Simulation summary

When Zr3TaC4 (space group Pm-3m) is calculated with phonons alone in r²SCAN, at 300 K, the electronic mean free path ℓ at T = 300 K calculated with r²SCAN is 8.1 nm. When Ti6SiN4 (space group Cmcm) is calculated with phonons alone in r²SCAN, at 300 K, the electronic mean free path ℓ at T = 300 K calculated with r²SCAN is 2.7 nm. When ZrNbC2 (space group R-3m) is calculated with phonons alone in r²SCAN, at 300 K, the electronic mean free path ℓ at T = 300 K calculated with r²SCAN is 5.1 nm. When Sc4TaN5 (space group C2/m) is calculated with phonons alone in r²SCAN, at 300 K, the electronic mean free path ℓ at T = 300 K calculated with r²SCAN is 9.3 nm. When Ca2PtAg (space group P21/m) is calculated with phonons alone in r²SCAN, at 300 K, the electronic mean free path ℓ at T = 300 K calculated with r²SCAN is 20.9 nm. When KAu3In4 (space group C2/m) is calculated with phonons alone in r²SCAN, at 300 K, the electronic mean free path ℓ at T = 300 K calculated with r²SCAN is 5.2 nm. When Ta2N (space group P-3m1) is calculated with phonons alone in r²SCAN, at 300 K, the electronic mean free path ℓ at T = 300 K calculated with r²SCAN is 5.6 nm. When SrAg2In3 (space group C2/m) is calculated with phonons alone in r²SCAN, at 300 K, the electronic mean free path ℓ at T = 300 K calculated with r²SCAN is 8.2 nm.